At the r²SCAN level, AgSi$_{15}$C$_{16}$ [I-43m] shows a ρ of 3.53 g cm⁻³, a decomposition energy (negative if stable) of 188 meV/atom and a cohesive energy (E$_{coh}$) of 6.18 eV per atom. According to r²SCAN+rVV10, VTe$_4$ [P4/mcc] has a ρ of 6.35 g cm⁻³, a decomposition energy (negative if stable) of 86 meV/atom and a cohesive energy (E$_{coh}$) of 3.23 eV per atom.